Calculated properties

NbN (100) surface, bare before adsorption, with 2.6 × 10¹⁴ H atoms/cm² adsorbed, 0.78 nm² surface cell / r2SCAN+rVV10 (remark: from a provisional projection) / average ICOHP of the H-Nb bonds for added H coordinated to 1 Nb -3.75 eV / mean ICOBI per H–Nb bond, added H with 1 Nb neighbors 0.73